Relaxed structures from a DFT study of Mg on Si's site at the Si core of the 30° Shockley partial in SiC (F-43m)

They can include metastable forms and reference structures, such as a clean host or a free molecule. Learned potentials proposed many of the starting structures, and made any amorphous part.

The defect in the dipole's cell (C288MgSi287, charge -1, net moment 1 μB), relaxed in r2SCAN:
576
Lattice="16.4965 -15.1155 0.7512 15.6266 15.1155 -0.6638 0 0 12.3218" pbc="T T T"
C 9.607 7.236 -0.285
Si 20.34 5.344 -0.163
C 20.321 7.224 -0.169
Si 11.406 7.856 -0.197
Si 22.091 7.858 -0.223
C 11.431 9.748 -0.171
C 16.851 2.195 -0.056
Si 13.272 2.824 -0.095
Si 18.617 2.828 -0.08
C 13.223 4.708 -0.146
C 18.571 4.712 -0.123
Si 15.004 5.336 -0.124
C 14.988 7.222 -0.134
Si 16.767 7.849 -0.127
C 16.775 9.735 -0.101
Si 13.227 10.377 -0.106
Si 18.55 10.361 -0.12
C 18.574 12.246 -0.067
Si 11.666 0.301 0.039
C 13.311 12.266 -0.012
Si 15.089 12.899 -0.004
C 9.973 -0.363 0.115
Si 9.986 -2.252 0.23
Si 20.615 -2.191 0.173
C 24.329 -2.748 0.3
Si 8.251 -4.816 0.37
Si 24.32 -4.666 0.364
C 8.272 -2.995 0.363
C 6.462 -5.392 0.457
Si 4.708 -2.234 0.551
Si 26.167 -2.15 0.659
C 4.738 -0.337 0.662
Si 3.051 0.319 0.749
C 31.698 -0.319 0.857
Si 29.942 0.323 0.914
C 3.239 2.211 0.917
C 26.318 -0.267 0.985
Si 5.059 2.823 0.975
C 5.099 4.715 1.057
Si 26.527 2.908 1.158
C 26.542 4.777 1.184
Si 6.904 5.324 1.185
Si 8.709 7.881 1.23
C 7.369 -0.502 1.262
C 8.785 2.146 1.316
C 24.754 2.356 1.269
C 10.524 4.703 1.322
Si 22.992 5.389 1.296
C 22.981 7.257 1.302
Si 10.564 2.812 1.381
Si 21.27 2.843 1.405
C 15.903 4.708 1.425
C 21.233 4.728 1.37
Si 12.314 5.333 1.376
Si 17.677 5.337 1.417
C 12.307 7.223 1.358
C 17.659 7.221 1.408
Si 19.433 7.848 1.382
Si 14.094 7.851 1.403
C 14.112 9.739 1.433
C 19.433 9.729 1.402
C 23.09 -0.304 1.491
Si 19.598 0.318 1.549
C 14.179 2.192 1.469
C 19.512 2.204 1.467
Si 15.95 2.823 1.471
Si 15.897 10.368 1.451
C 15.952 12.258 1.521
Si 17.73 12.893 1.505
C 12.522 -0.326 1.618
C 17.839 -0.318 1.581
Si 9 0.27 1.571
Si 14.277 0.308 1.58
Si 24.732 0.534 1.602
C 14.411 -12.896 1.708
Si 16.19 -12.27 1.681
C 16.233 -10.379 1.736
Si 18.018 -9.753 1.745
Si 16.215 -4.719 1.737
C 16.163 -2.834 1.687
Si 12.605 -2.21 1.706
Si 17.933 -2.204 1.681
Si 12.689 -9.733 1.788
C 12.688 -7.853 1.803
C 18.031 -7.863 1.764
Si 14.462 -7.231 1.768
Si 19.819 -7.236 1.796
C 14.441 -5.347 1.754
C 19.808 -5.345 1.774
Si 10.884 -4.735 1.819
Si 21.599 -4.708 1.817
C 10.851 -2.853 1.782
C 21.554 -2.82 1.751
Si 7.359 -2.303 1.843
Si 23.339 -2.156 1.76
C 23.415 -7.882 1.911
Si 9.133 -7.248 1.903
C 9.122 -5.379 1.913
C 25.221 -5.324 1.949
Si 5.576 -4.764 2.012
C 5.592 -2.893 2.04
Si 27.029 -4.719 2.103
Si 5.799 0.275 2.117
C 27.074 -2.827 2.206
Si 28.895 -2.213 2.272
C 2.197 -0.326 2.284
Si 0.449 0.315 2.338
C 29.038 -0.317 2.431
Si 27.302 0.329 2.528
C 5.989 2.154 2.506
C 27.381 2.231 2.665
Si 25.658 5.388 2.744
Si 7.816 2.747 2.779
Si 23.89 2.948 2.836
C 7.812 4.665 2.762
C 23.874 4.802 2.825
Si 9.606 5.323 2.835
C 9.608 7.228 2.798
C 22.162 2.225 2.946
C 13.221 4.701 2.932
Si 20.342 5.347 2.917
C 14.99 7.219 2.945
C 20.323 7.229 2.912
Si 11.406 7.853 2.884
Si 22.093 7.866 2.858
C 11.425 9.747 2.902
Si 22.224 0.33 3.043
C 11.481 2.182 2.964
C 16.853 2.197 3.023
Si 13.265 2.816 2.987
Si 18.617 2.83 3
C 18.573 4.714 2.957
Si 15.002 5.333 2.957
Si 16.77 7.849 2.953
C 16.783 9.737 2.979
Si 13.219 10.37 2.974
Si 18.561 10.365 2.961
C 18.611 12.257 3.013
C 15.187 -0.321 3.125
C 20.483 -0.31 3.115
Si 11.582 0.302 3.132
Si 16.941 0.311 3.107
C 13.269 12.261 3.053
Si 15.065 12.895 3.071
C 17.064 -12.903 3.21
Si 18.858 -12.274 3.217
C 13.504 -2.841 3.244
C 18.848 -2.832 3.241
Si 15.264 -2.207 3.213
C 9.789 -0.343 3.216
Si 13.532 -12.264 3.266
C 13.567 -10.373 3.312
C 18.906 -10.383 3.286
Si 20.702 -9.761 3.338
Si 15.346 -9.749 3.286
C 15.352 -7.86 3.304
Si 17.133 -7.234 3.301
C 11.781 -5.357 3.344
C 17.116 -5.347 3.285
Si 13.547 -4.723 3.294
Si 18.899 -4.719 3.298
Si 9.942 -2.219 3.315
Si 20.628 -2.195 3.254
C 10.028 -7.863 3.418
C 20.72 -7.864 3.351
Si 11.798 -7.235 3.355
Si 22.516 -7.235 3.424
C 22.519 -5.328 3.387
C 24.327 -2.746 3.393
C 6.454 -5.374 3.539
Si 8.216 -4.736 3.457
Si 24.319 -4.673 3.453
C 8.179 -2.818 3.455
Si 4.773 -2.244 3.628
Si 26.18 -2.185 3.735
C 4.952 -0.35 3.718
Si 3.15 0.303 3.812
C 31.66 -0.323 3.939
Si 29.908 0.315 4.003
Si 24.771 0.526 3.97
C 3.263 2.198 3.992
Si 5.073 2.81 4.049
C 26.417 -0.315 4.067
C 5.103 4.708 4.13
Si 26.537 2.899 4.239
C 26.548 4.77 4.262
Si 6.905 5.32 4.262
Si 8.708 7.875 4.312
C 8.749 2.125 4.415
C 24.779 2.342 4.354
C 10.517 4.689 4.405
Si 22.991 5.388 4.383
C 12.307 7.207 4.432
C 22.98 7.256 4.382
C 14.181 2.192 4.548
C 19.509 2.204 4.546
Si 10.55 2.795 4.468
Si 21.267 2.844 4.489
C 15.903 4.708 4.506
C 21.231 4.728 4.45
Si 12.312 5.323 4.454
Si 17.677 5.337 4.497
C 17.657 7.22 4.49
Si 14.092 7.846 4.481
Si 19.431 7.847 4.464
C 14.113 9.734 4.507
C 19.43 9.726 4.487
Si 15.896 10.366 4.527
C 23.191 -0.275 4.598
Si 14.281 0.308 4.642
Si 19.587 0.318 4.638
Si 15.951 2.823 4.551
C 15.95 12.256 4.585
Si 17.729 12.893 4.571
C 12.529 -0.329 4.666
C 17.831 -0.319 4.663
C 14.397 -12.903 4.787
Si 16.18 -12.272 4.761
C 16.228 -10.381 4.817
Si 18.014 -9.752 4.825
C 18.028 -7.862 4.845
C 14.44 -5.348 4.836
Si 16.213 -4.721 4.817
C 10.852 -2.858 4.837
C 16.16 -2.835 4.765
C 21.563 -2.81 4.83
Si 12.605 -2.213 4.773
Si 17.929 -2.205 4.757
Si 8.927 0.262 4.824
Si 12.691 -9.736 4.87
C 12.688 -7.855 4.885
Si 14.461 -7.232 4.85
Si 19.818 -7.235 4.878
C 19.808 -5.343 4.855
Si 10.885 -4.738 4.886
Si 21.601 -4.704 4.9
Si 23.362 -2.147 4.866
C 23.414 -7.887 4.991
Si 9.132 -7.25 4.965
C 9.122 -5.383 4.96
C 25.217 -5.333 5.03
Si 5.573 -4.77 5.106
Si 7.337 -2.297 5.106
Si 27.027 -4.733 5.189
C 5.58 -2.902 5.155
C 27.059 -2.841 5.263
C 2.206 -0.325 5.327
Si 28.878 -2.219 5.36
Si 0.451 0.312 5.392
Si 5.721 0.29 5.371
C 29.006 -0.32 5.532
Si 27.246 0.325 5.634
C 5.956 2.176 5.604
C 7.34 -0.49 5.685
C 27.376 2.224 5.747
C 7.806 4.67 5.844
Si 25.653 5.385 5.822
Si 7.796 2.76 5.87
Si 23.896 2.898 5.909
C 23.878 4.774 5.9
Si 9.603 5.322 5.916
C 9.606 7.222 5.878
Si 22.09 7.858 5.939
C 11.498 2.184 6.043
C 22.157 2.223 6.022
C 13.223 4.707 6.015
C 18.57 4.712 6.038
Si 15.003 5.336 6.038
Si 20.339 5.344 5.998
C 14.987 7.221 6.027
C 20.32 7.224 5.993
Si 11.408 7.839 5.956
Si 16.766 7.849 6.034
C 11.434 9.709 5.966
Si 13.219 10.366 6.049
Si 18.549 10.36 6.042
Si 22.257 0.338 6.111
C 16.851 2.195 6.104
Si 13.271 2.823 6.067
Si 18.616 2.828 6.082
C 16.774 9.734 6.06
C 18.574 12.245 6.094
C 13.296 12.257 6.119
Si 15.075 12.893 6.143
C 15.17 -0.321 6.208
C 20.495 -0.307 6.178
Si 11.665 0.3 6.201
Si 16.933 0.309 6.188
C 17.065 -12.906 6.282
Si 18.859 -12.278 6.291
C 13.494 -2.837 6.325
C 18.833 -2.834 6.311
Si 15.259 -2.207 6.293
Si 20.607 -2.196 6.322
C 9.973 -0.363 6.277
Si 13.526 -12.273 6.35
C 13.564 -10.379 6.394
C 18.905 -10.387 6.36
Si 15.342 -9.753 6.368
Si 20.701 -9.768 6.414
C 15.35 -7.864 6.385
C 20.717 -7.872 6.43
Si 11.793 -7.233 6.436
Si 17.13 -7.237 6.382
C 11.772 -5.352 6.425
C 17.111 -5.35 6.364
Si 13.542 -4.722 6.375
Si 18.892 -4.721 6.376
Si 9.986 -2.253 6.392
C 10.019 -7.854 6.497
Si 22.512 -7.241 6.505
C 22.511 -5.337 6.468
Si 8.251 -4.816 6.532
Si 24.311 -4.681 6.536
C 8.273 -2.996 6.525
C 24.306 -2.765 6.476
C 6.462 -5.393 6.619
Si 4.708 -2.235 6.713
Si 26.162 -2.205 6.826
C 4.737 -0.338 6.823
Si 3.049 0.317 6.91
C 31.687 -0.324 7.012
C 26.308 -0.304 7.148
Si 29.925 0.307 7.075
C 3.237 2.208 7.078
Si 5.057 2.82 7.136
C 5.096 4.71 7.218
Si 26.524 2.887 7.314
C 26.541 4.763 7.339
Si 6.902 5.319 7.346
C 7.369 -0.503 7.423
C 24.751 2.332 7.434
Si 8.705 7.877 7.39
C 8.784 2.145 7.477
Si 10.564 2.811 7.543
C 10.524 4.7 7.485
C 21.233 4.727 7.53
Si 12.313 5.333 7.538
Si 22.993 5.385 7.455
C 12.305 7.219 7.52
C 22.981 7.254 7.462
Si 19.431 7.848 7.543
C 14.179 2.193 7.631
C 19.512 2.202 7.626
Si 15.95 2.823 7.633
Si 21.27 2.842 7.567
C 15.902 4.708 7.587
Si 17.676 5.337 7.578
C 17.657 7.221 7.57
Si 14.091 7.852 7.564
C 14.108 9.74 7.592
C 19.431 9.729 7.564
Si 15.891 10.369 7.61
C 17.838 -0.32 7.74
C 23.081 -0.318 7.658
Si 9 0.27 7.732
Si 14.277 0.308 7.741
Si 19.597 0.315 7.709
C 15.941 12.258 7.674
Si 17.722 12.893 7.662
Si 16.183 -12.277 7.84
C 16.162 -2.837 7.845
Si 17.931 -2.207 7.836
C 12.522 -0.326 7.779
Si 24.734 0.504 7.774
C 14.403 -12.907 7.864
C 16.228 -10.385 7.897
Si 18.013 -9.759 7.905
Si 12.686 -9.741 7.949
C 18.023 -7.869 7.925
Si 14.46 -7.234 7.929
C 19.792 -5.355 7.933
C 14.439 -5.349 7.914
Si 16.212 -4.722 7.897
C 10.852 -2.853 7.943
C 21.498 -2.829 7.884
Si 12.605 -2.211 7.867
Si 23.282 -2.195 7.931
C 12.686 -7.858 7.963
Si 19.811 -7.244 7.958
Si 10.884 -4.736 7.98
Si 21.578 -4.717 7.977
Si 7.359 -2.304 8.005
C 23.41 -7.892 8.072
Si 9.133 -7.25 8.064
C 9.122 -5.38 8.074
C 25.214 -5.34 8.105
Si 5.575 -4.765 8.174
Si 27.038 -4.734 8.238
C 5.591 -2.893 8.202
C 27.15 -2.92 8.214
Si 5.798 0.274 8.278
Si 28.866 -2.241 8.419
C 2.193 -0.327 8.443
Si 0.443 0.312 8.495
C 29.034 -0.332 8.593
Si 27.299 0.311 8.715
C 5.989 2.153 8.667
C 27.386 2.233 8.816
Si 7.816 2.747 8.94
C 7.812 4.664 8.924
Si 25.659 5.381 8.903
Si 23.887 2.941 8.998
C 23.874 4.798 8.983
Si 9.605 5.325 8.996
C 9.607 7.23 8.959
Si 11.404 7.859 9.045
Si 22.093 7.865 9.018
C 11.481 2.183 9.126
C 22.157 2.223 9.106
Si 13.265 2.818 9.15
C 13.219 4.704 9.097
C 18.573 4.713 9.118
Si 15.002 5.335 9.119
Si 20.342 5.347 9.078
C 14.988 7.222 9.108
C 20.323 7.228 9.072
Si 16.768 7.851 9.114
C 11.426 9.747 9.064
C 16.779 9.739 9.139
Si 13.216 10.376 9.135
Si 18.558 10.366 9.121
Si 22.222 0.326 9.204
C 16.854 2.195 9.184
Si 18.618 2.828 9.161
C 13.269 12.265 9.214
C 18.605 12.258 9.172
Si 15.058 12.896 9.228
C 15.188 -0.322 9.286
C 20.478 -0.313 9.276
Si 11.583 0.302 9.293
Si 16.942 0.309 9.268
C 17.06 -12.907 9.369
Si 13.528 -12.266 9.423
Si 18.853 -12.278 9.377
C 18.901 -10.389 9.446
Si 15.343 -9.751 9.447
C 17.11 -5.35 9.446
C 13.505 -2.842 9.406
C 18.834 -2.836 9.402
Si 15.266 -2.208 9.374
Si 20.61 -2.202 9.409
C 9.789 -0.343 9.378
C 13.566 -10.374 9.473
Si 20.695 -9.768 9.498
C 15.349 -7.862 9.465
C 20.708 -7.878 9.511
Si 11.798 -7.237 9.516
Si 17.13 -7.237 9.462
C 11.781 -5.358 9.505
C 22.487 -5.363 9.544
Si 13.547 -4.725 9.455
Si 18.891 -4.723 9.459
C 24.099 -2.822 9.481
Si 9.942 -2.219 9.476
C 10.028 -7.867 9.577
Si 22.501 -7.248 9.582
Si 8.216 -4.736 9.618
Si 24.271 -4.665 9.583
C 8.179 -2.818 9.616
C 6.454 -5.375 9.699
Si 4.769 -2.243 9.788
Mg 26.08 -2.2 9.867
C 4.95 -0.35 9.879
Si 3.148 0.303 9.972
C 31.662 -0.322 10.1
Si 29.91 0.315 10.16
Si 24.785 0.527 10.165
C 3.262 2.198 10.152
Si 5.073 2.811 10.21
C 26.452 -0.169 10.291
C 5.104 4.709 10.29
Si 26.537 2.892 10.399
C 26.548 4.77 10.423
Si 6.906 5.324 10.423
C 24.767 2.354 10.521
Si 22.992 5.389 10.542
C 22.98 7.256 10.541
Si 8.707 7.892 10.465
C 8.75 2.127 10.577
Si 10.551 2.798 10.63
Si 21.267 2.843 10.649
C 10.517 4.694 10.567
C 21.232 4.728 10.611
Si 12.31 5.33 10.619
C 12.304 7.22 10.6
C 17.657 7.22 10.65
Si 19.431 7.847 10.624
Si 14.092 7.851 10.644
C 19.429 9.727 10.647
C 14.181 2.193 10.709
C 19.509 2.203 10.707
Si 15.952 2.823 10.711
C 15.903 4.708 10.666
Si 17.677 5.337 10.658
C 14.11 9.74 10.672
Si 15.895 10.37 10.689
C 15.944 12.26 10.749
Si 17.727 12.895 10.733
C 12.53 -0.329 10.827
C 17.832 -0.32 10.826
C 23.183 -0.273 10.756
Si 14.281 0.307 10.803
Si 19.587 0.316 10.799
C 14.396 -12.898 10.947
Si 16.179 -12.272 10.921
C 16.162 -2.836 10.929
Si 12.606 -2.213 10.934
Si 17.931 -2.206 10.923
C 16.228 -10.38 10.978
Si 18.013 -9.753 10.986
Si 12.691 -9.735 11.03
C 12.688 -7.854 11.046
C 18.026 -7.863 11.006
Si 14.461 -7.231 11.011
Si 19.814 -7.237 11.037
C 14.44 -5.347 10.998
C 19.8 -5.346 11.017
Si 10.885 -4.739 11.047
Si 16.213 -4.721 10.98
C 10.853 -2.858 10.998
C 21.527 -2.813 11.003
Si 23.326 -2.157 10.976
Si 8.927 0.263 10.984
C 23.415 -7.883 11.15
Si 9.133 -7.251 11.124
C 9.123 -5.383 11.119
Si 21.591 -4.707 11.055
C 25.215 -5.307 11.177
Si 5.572 -4.77 11.266
Si 27.031 -4.707 11.336
C 5.578 -2.902 11.314
Si 7.336 -2.297 11.266
Si 28.916 -2.196 11.54
C 2.208 -0.323 11.488
Si 5.721 0.291 11.531
C 27.192 -2.856 11.611
Si 0.454 0.315 11.552
C 29.028 -0.3 11.706
C 7.34 -0.49 11.845
Si 27.275 0.385 11.804
C 5.957 2.178 11.766
C 27.392 2.27 11.93
Si 7.797 2.763 12.031
C 7.807 4.675 12.005
Si 25.654 5.388 11.982
Si 23.892 2.912 12.066
C 23.876 4.785 12.063
Si 9.604 5.329 12.076
C 11.498 2.185 12.203
C 22.157 2.226 12.184
C 20.496 -0.304 12.344
Si 22.256 0.339 12.264
C 17.066 -12.903 12.443
C 15.171 -0.321 12.369
Si 16.933 0.309 12.35
Si 13.536 -12.253 12.514
Si 18.861 -12.275 12.452
C 18.907 -10.384 12.521
Si 15.348 -9.746 12.529
C 15.354 -7.858 12.547
Si 17.133 -7.234 12.543
C 17.115 -5.347 12.528
Si 13.542 -4.721 12.537
Si 18.896 -4.718 12.54
C 13.495 -2.836 12.487
C 18.839 -2.831 12.487
Si 15.259 -2.206 12.456
C 13.572 -10.366 12.556
Si 20.704 -9.765 12.574
C 20.721 -7.867 12.59
Si 11.794 -7.231 12.597
C 11.772 -5.35 12.587
C 22.519 -5.327 12.626
C 10.02 -7.851 12.658
Si 22.517 -7.234 12.662
